r2SCAN+rVV10 run on clean GaSb (110) facet, neutral As atom on Sb's site, 1.58 nm² surface cell (remark: this method missed its lab check) finished: surface segregation energy referenced to layer 6, negative if favored = 0.07 eV, E_seg (layer 6 → layer 2), negative if favorable = -0.05 eV, segregation energy from the sixth atomic layer to the third atomic layer, negative if favourable = 0.04 eV, fourth-layer segregation energy, referenced to the sixth layer, negative if favourable = 0.00 eV
LC-ωPBE-D3(BJ)/SMD//B3LYP-D4 run on SiH3-SiH3 + H2O in water, Si-Si bond cleavage (cluster model of silicon), etchant at 1 mol/L, no additional explicit waters, direct adduct-free path (remark: this method missed its lab check; the change with temperature is unreliable) finished: log10(k_Eyring/s⁻¹) per bond at 80 °C in pure water = -16.1, log10(k_Eyring/s⁻¹) per bond at 160 °C in pure water = -11.5
r2SCAN+rVV10 run on non-polar orthorhombic (Pbcn) Hf0.5Zr0.5O2 with S on 6.25% of the anion sites, cell and ions relaxed to zero stress, single Hf16Zr16O60S4 SQS cell (remark: not checked against measurements) finished: shortest pseudocubic lattice parameter = 5.053 Å, length of the middle pseudocubic axis = 5.235 Å, maximum pseudocubic lattice parameter = 5.686 Å
r2SCAN + one-dimensional multiphonon theory with HSE06 coupling run on β-Si3N4 in P63/m, B on Si's site next to O on N's site, on the N site with 3 Si neighbours at a mean 1.74 Å, net spin 1 μB at charge -1 and 0 μB at charge -2, in a metastable form at charge -2 (remark: one charge is never the lowest (negative U); the pair isn't bound at some charges; from an extrapolated curve; other routes probably dominate; such values missed their lab check badly, and real capture can be far faster) finished: direct non-radiative multiphonon capture cross-section for holes at 300 K, defect initially in charge state -2 = 3.2e-22 cm²
r2SCAN+rVV10//rev-vdW-DF2 run on splitting of adsorbed Ta(CH3)3Cl2 into adsorbed Ta(CH2)(CH3)2Cl2 and one hydrogen adatom on Al-terminated Al3Ta(110) with aluminum predeposited at an areal density of 17.2 atoms/nm², surface cell area 1.4 nm² (remark: the same calculation in rev-vdW-DF2 missed its lab check on clean surfaces' barriers; the barrier may be too high, as the path starts above the reactants' lowest state; a lower path, on which other bonds change too, may exist) finished: activation energy from the adsorbed reactant = 1.50 eV, transition-state energy referenced to the vapour-phase reactant = 1.03 eV
RPBE//rev-vdW-DF2 run on reaction Co(iPr-amd)2* → Co(CH3CH(CH3)NC(CH3)NC(CH3)CH3)(iPr-amd)* + H* on Co/Si-terminated CoSi(100) precovered with 14.1 Si per nm², 1.56 nm² cell, iPr-amd: N,N'-diisopropylacetamidinate (remark: the surface itself rearranges; DFT didn't follow the whole path; may be bound too weakly, as this method favours another spin) finished: transition-state energy referenced to the vapour-phase reactant = 2.63 eV
HSE06 on r2SCAN geometries run on amorphous Ga-Zn oxide (Ga:Zn = 1:5), O atom (bonded to 2 Ga and 1 Zn at 1.88 to 1.92 Å), defect-free, quenched sample 4 (remark: such values missed their lab check; a learned potential made the glass) finished: electric quadrupole coupling constant C_Q of the O-17 nucleus = 4.86 MHz
DD-PBE0 on HSE06 geometries run on orthorhombic HfO2 in Pca2_1, orthorhombic, (Si_{Hf}–V_{O}) defect complex, charge -3, spin 1/2, on the O site with 3 Hf at a mean 2.10 Å, about C1 symmetry, nucleus: O with 4 Hf at 2.14 to 2.23 Å, 3.47 Å from the atom with the most spin (remark: the electron may be partly the host's own) finished: isotropic hyperfine interaction with the oxygen-17 nucleus = -13.9 MHz, anisotropic ¹⁷O hyperfine coupling constant b (A∥ = a + 2b) = -5.23 MHz, nuclear quadrupole coupling constant of ¹⁷O = 1.25 MHz, Voronoi spin population of the atom = 0.062 electrons
rev-vdW-DF2 run on Si(111), with one OH on each top Si atom, band of the O-H stretch of OH bonded to Hf and Si (2 modes per cell) at the reacting site after the step O-H* + HfCl4 → O-HfCl3* + HCl, 1.2 nm² cell (remark: not checked against measurements; an idealized termination; the product may have lower forms) finished: surface-normal component of the infrared intensity per cell = 30 km/mol
HSE06 (partly with r2SCAN force constants) + T-matrix and Boltzmann transport run on 3C-SiC, S_{C}, defect charge +1, spin moment 1 μ_B, phonon-electron scattering not included (remark: the same calculation in r2SCAN missed its lab check on dopants that give free carriers; the defect's scattering is probably a little low; leaves out scattering by the defect's spin or reorientation; may not be converged in the phonon mesh) finished: lattice contribution to the thermal conductivity at 300 K with 1 × 10¹⁷ defects per cm³ = 540 W/(m·K), phononic thermal conductivity at 300 K with 1 × 10¹⁸ defects per cubic centimeter = 532 W/(m·K), κ_lat(300 K) at a defect concentration of 1×10¹⁹ cm⁻³ = 475 W/(m·K), 300 K lattice thermal conductivity at a defect density of 1E20 cm-3 = 315 W/(m·K), κ_L at 300 K with 1 × 10²¹ defects/cm³ = 160 W/(m·K)
r2SCAN+rVV10 run on Nb monomer at an A step (square microfacet) on Ru(0001) (remark: this method missed its lab check on barriers; the slab's magnetism may be an artefact) finished: E_a for hopping on the upper terrace = 0.479 eV, migration barrier along the step bottom, by hopping = 0.885 eV, interlayer hopping barrier E_a, upper step edge → lower terrace = 0.903 eV, Ehrlich-Schwoebel (ES) barrier, hopping mechanism, as descent saddle minus terrace saddle = 0.865 eV, descent saddle-point energy for the exchange mechanism, relative to the upper-edge adsorption site = 0.271 eV, additional step-edge barrier for exchange descent, taken as descent saddle energy minus terrace saddle energy = 0.233 eV
rev-vdW-DF2//r2SCAN+rVV10 run on hydroxylated monoclinic ZrO2(-111) with 2.3 terminal OH, 2.3 bridging OH and 2.3 H2O per nm², etch step *Zr + *OH + HF(g) + NH3(g) → *Zr-F + H2O(g) + NH3(g) (HF turning OH into H2O, with NH3 as the proton's relay), 1.33 nm² surface cell (remark: not checked against measurements; a better way to the gas may need less; a higher saddle may lie on the way; the saddle covers only a later part of the step) finished: overall energy barrier (largest increase from any state to a subsequent one, including desorption) = 1.79 eV
r2SCAN+rVV10 run on fluorinated wurtzite ZnO(10-10), with 11.9 F per nm², ligand transfer F* + B(OCH3)3 → OCH3* + BF(OCH3)2, which hands OCH3 to a top Zn atom (originally bonded to 4 F and 1 O), 1.34 nm² cell (remark: this method missed its lab check on barriers; a higher saddle may lie on the way; a lower path may exist; the saddle covers only a later part of the step; the surface is metastable, as it has a lower form) finished: E_TS relative to the separated reactants = -0.70 eV
r2SCAN+rVV10 on r2SCAN geometries run on cubic Ir in Fm-3m, cubic, cleavage fracture on a (111) plane decorated with Sc_Ir substitutional defects, 3.91 Sc atoms/nm² (1 per 4 primitive surface cells), charge-neutral supercell, cleaved between atomic layers 2.22 Å apart (remark: not checked against measurements) finished: relaxed cleavage energy (sum over both faces) = 5.66 J/m²
r²SCAN run on amorphous InGaZnO4 generated with a cooling rate of 3 K/ps, In atom (with a share of the trapped electrons; neighbours O at 2.06, 2.21, 2.41 and 2.42 Å; nearest metal In at 2.85 Å; 2.13 Å from the defect) at an O vacancy with one H 2.1 Å away (charge -1; as H on metal; the missing O was bonded to 2 In, 1 Ga and 1 Zn; the metals nearest to the vacant site are In at 1.3 Å, In at 2.1 Å, Ga at 2.3 Å, Zn at 2.7 Å and Ga at 3.4 Å) (remark: a learned potential made the glass; metals trap two of the electrons, and in HSE06 such forms are almost never as stable as charge +1) finished: change in s-orbital occupation in the atomic sphere relative to the same atom in the defect-free structure = 0.22
harmonic transition-state theory on r2SCAN+rVV10//rev-vdW-DF2 run on elementary reaction WF6* → WF5* + F* on Si-terminated WSi2(112) (tetragonal phase) at a preadsorbed Si coverage of 14.5 nm⁻², surface cell area 1.24 nm² (remark: the same calculation in rev-vdW-DF2 missed its lab check on clean surfaces' barriers; an adsorbed state may be short-lived; the search may have missed a lower arrangement of the layer; the saddle is mainly another motion than the bond's breaking; may be too fast, as any rise to the separated fragments isn't counted) finished: decadic logarithm of the forward rate coefficient in s⁻¹ at 200 °C = 13.0, decadic logarithm of the forward rate coefficient in s⁻¹ at 300 °C = 12.8, decadic logarithm of the forward rate coefficient in s⁻¹ at 400 °C = 12.7
r2SCAN+rVV10 run on Ge(111), with one H on each top Ge atom, etch step (*Ge)GeH(OH)2 + HCl(g) → *GeH + GeHCl(OH)2(g) (HCl breaking the last Ge-Ge back bond), 1.25 nm² cell (remark: not checked against measurements) finished: E_ads = E(surface + reactant) − E(surface) − E(reactant) = -0.40 eV, E_rxn (non-interacting products minus non-interacting reactants) = -0.16 eV, adsorbed product complex energy with respect to the isolated reactants = -0.39 eV, desorption energy of the gas-phase product = 0.23 eV
r²SCAN run on amorphous In-Ga-Zn oxide (In:Ga:Zn = 2:1:2), Zn atom (bonded to 4 O at 1.98 to 2.10 Å), defect-free, quenched sample 6 (remark: such values missed their lab check; a learned potential made the glass) finished: nuclear quadrupole coupling constant C_Q of ⁶⁷Zn = 6.8 MHz, electric-field-gradient (EFG) asymmetry η = 0.23
r2SCAN+rVV10 run on low-density non-crystalline SiO2, reaction Si-O + HCl → Si-Cl + H-O of one molecule with one Si-O bond, attack on Si bonded to 4 O, cleaving one typical 1.62 Å bond to O that bridges 2 Si at 129° (remark: not checked against measurements; the glass is a bond-switching model) finished: reactant complex energy with respect to the isolated molecule and the empty glass = -0.29 eV
RPBE run on W at the Rh(111)/TaN(0001) coincidence interface with N-terminated WC-type TaN, areal solute density 1/1.00 nm⁻², commensurate 16:13 surface cells, θ = 13.9°, ε(TaN) = 1.5%, 1.5% (remark: the same calculation in r2SCAN missed its lab check; an idealized interface, with no sites tried inside the TaN; the fracture surfaces are metastable) finished: effect of solute on work of separation, per solute atom, Rice-Wang (positive = cohesion-enhancing, negative = embrittling), Rh-side fracture surface carrying the solute = -0.02 eV
r²SCAN run on non-crystalline Ga-Zn oxide of metal composition Ga:Zn = 1:2, O atom (bonded to 2 Ga and 1 Zn; 3.31 Å from the defect) at an O vacancy (charge +2; the missing O was bonded to 1 Ga and 2 Zn; nearest metals Zn at 2.0 Å, Ga at 2.0 Å, Zn at 2.2 Å, Ga at 3.2 Å and Zn at 3.2 Å) (remark: such values missed their lab check; a learned potential made the glass; includes a lasting rearrangement of the glass) finished: electric quadrupole coupling constant C_Q of the O-17 nucleus = 5.10 MHz, electric-field-gradient (EFG) asymmetry η = 0.39
r2SCAN ΔSCF on r2SCAN+rVV10 geometries run on bare Rh(111), N atom (bonded to H, and to 3 Rh of the surface) of intact adsorbed NH, coverage 1.01 per nm² finished: N 1s binding energy (referenced to the Fermi level, calibrated to one measured line) = 397.61 eV
G0W0@ωB97X-D3(BJ)//ωB97X-D3(BJ) run on gaseous ZrF(NMe2), name: (dimethylamido)fluorozirconium (remark: not checked against measurements; a ground state's spin is unsure) finished: E_B of occupied level 7 (numbered from the HOMO, degenerate levels grouped) = 14.2 eV, E_B of occupied level 8 (numbered from the HOMO, degenerate levels grouped) = 14.3 eV, E_B of occupied level 9 (numbered from the HOMO, degenerate levels grouped) = 15.5 eV, E_B of occupied level 10 (numbered from the HOMO, degenerate levels grouped) = 15.8 eV, E_B of occupied level 11 (numbered from the HOMO, degenerate levels grouped) = 16.1 eV, E_B of occupied level 12 (numbered from the HOMO, degenerate levels grouped) = 20.2 eV
HISS run on C on Si's site near the interface of nitrided SiO2 on the polar faces of 4H-SiC, 5.8 Å into 4H-SiC from interface 1, Si face (0001) of 4H-SiC against nitrided SiO2 (remark: one site in one model; one charge is only metastable; the same calculation in HSE06 missed its lab check) finished: +2/+1 trap level above the valence band edge of 4H-SiC = -0.35 eV, 0/-1 trap level above the valence band edge of 4H-SiC = 3.78 eV, 0/-2 trap level above the valence band edge of 4H-SiC = 3.80 eV, -1/-2 trap level above the valence band edge of 4H-SiC = 3.82 eV